Simulation summary

## Ga_Hf near the a-HfO2/a-InGa3Zn2O8 interface, d = 1.9 Å from interface 1 into a-HfO2, local coordination 6 × O
HISS results
remark: one site in one model; a metastable level in HSE06; the same calculation in HSE06 missed its lab check
(0/-1) charge transition level above the VBM of amorphous InGa3Zn2O8: 1.85 eV

## N_O near the a-Al2O3/a-InGa3Zn2O8 interface, z = 0.2 Å into amorphous InGa3Zn2O8, with z = 0 at interface 1
TASK results
remark: one site in one model; the glass itself may hold the carrier; includes a wider rearrangement of the stack; the same calculation in HSE06 missed its lab check
(+2/0) charge transition level above the VBM of amorphous InGa3Zn2O8: 0.90 eV